First-principles data

DFT (r2SCAN) gives chalcopyrite BeSiAs$_{2}$ (#122) (elements: Be and Si) an energy of the cheapest swap of Be and Si of 0.99 eV.